Calculated properties

## NaMoO3(IO3) (P2_1)
r2SCAN results
energy of formation: -1.4 eV/atom

## Fe5O4F8 (Cmmm)
r2SCAN+U results
energy of formation: -2.2 eV/atom

## La2NiBi (Pnma)
r2SCAN+rVV10 results
energy of formation: -0.8 eV/atom

## NbRhCuIn intermetallic (F-43m)
r2SCAN results
energy of formation: -0.3 eV/atom

## strontium neodymium copper sulfide (SrNdCuS3) (Pnma)
r2SCAN results
energy of formation: -1.9 eV/atom

## Ca2PdAl3 intermetallic (P6_3/mmc)
r2SCAN results
energy of formation: -0.6 eV/atom

## KCrHfS4 (P2/m)
r2SCAN results
energy of formation: -1.6 eV/atom

## SrPdZn3 intermetallic (Cmcm)
r2SCAN results
energy of formation: -0.4 eV/atom

## KGeIO6 (P312)
r2SCAN results
energy of formation: -1.2 eV/atom

## Pu3AsO3 (R-3)
r2SCAN results
energy of formation: -2.8 eV/atom

## potassium cerium yttrium telluride (K3CeY3Te8) (R-3m)
r2SCAN+rVV10 results
energy of formation: -1.6 eV/atom

## Ca2RuGa intermetallic (R3m)
r2SCAN+rVV10 results
energy of formation: -0.2 eV/atom